reaction Al(Me-amd)* → Al* + Me-amd* on Ru(10-11), Me-amd: N,N'-dimethylacetamidinate
functional: RPBE//rev-vdW-DF2
activation energy (E<sub>a</sub>) relative to the adsorbed reactant state: 0.55 eV